CoSi(100) slab with one Hf atom substituted at the Co site 4.3 Å below its Co/Si-terminated surface
functional: rev-vdW-DF2
Hf height above the topmost atoms of the clean surface: -4.25 Å
off-center displacement of Hf: 0.09 Å
r(Hf–nearest Si): 2.54 Å
r(Hf–nearest Co): 2.58 Å
AIM atomic charge q_Hf: 1.26 e
largest atomic displacement in the host lattice: 0.36 Å